{"compound": "orthorhombic BaCaCdAs2", "space_group": "Cmc2_1, No. 36", "system": "(100) face, 6.6 Å film", "method": "MACE-MPA-0 (machine-learned potential)", "surface energy [J/m²]": 0.79}